Simulation summary

compound, space group, system, theory, result
CuLaMgP2, P3m1, -1.6% isotropic strain within the (11-20) plane, DFT-HSE06, calculated minimum vertical band gap 1.836 eV; E_strain 5.625 meV per atom; mean in-plane stress σ∥ (positive = tensile) -2.779 GPa
CaSnF6, Fm-3m, -, DFT-HSE06, calculated minimum vertical band gap 8.088 eV
BaHSCl, P63mc, -, DFT-HSE06, calculated minimum vertical band gap 5.079 eV
Zn3CdMgS5, R3m, -, Hartree-Fock, calculated minimum vertical band gap 9.468 eV